CH$_2$OH* on dmbd-precovered Ru(0001) (1.3 dmbd/nm²), 1.59 nm² cell, dmbd: 2,3-dimethylbutadiene / optB88-vdW//rev-vdW-DF2 (remark: the same calculation in rev-vdW-DF2 missed its lab check on clean surfaces; the clean surface's cell may differ in width) / E$_{ads}$ − E$_{ads}$(clean surface), positive if weaker: 0.05 eV
N2 adsorbed on Mo(110) precovered with 2.3 acac per nm², 1.75 nm² cell, acac: acetylacetonate / r2SCAN+rVV10//rev-vdW-DF2 (remark: the same calculation in rev-vdW-DF2 missed its lab check on clean surfaces; the layer rearranges into a higher form than its reference, and a lower one may exist; the layer has a lower arrangement that the search missed; the clean surface's cell may differ in width) / E$_{ads}$ − E$_{ads}$(clean surface), positive if weaker: 0.30 eV
SiH(CH$_3$)$_3$ on Si-precovered Ir(111) (7.8 Si/nm²), lateral cell area: 1.03 nm² / rev-vdW-DF2 (remark: this method missed its lab check on clean surfaces; it may split as it lands) / E$_{ads}$ − E$_{ads}$(clean surface), positive if weaker: 0.04 eV
HCO adsorbed on Rh(111) precovered with 1.9 acac per nm², 1.57 nm² cell, acac: acetylacetonate / r2SCAN+rVV10//rev-vdW-DF2 (remark: the same calculation in rev-vdW-DF2 missed its lab check on clean surfaces; an adsorbed state may be short-lived; the slab's lower magnetic state isn't used; the clean surface's cell may differ in width) / E$_{ads}$ − E$_{ads}$(clean surface), positive if weaker: 0.05 eV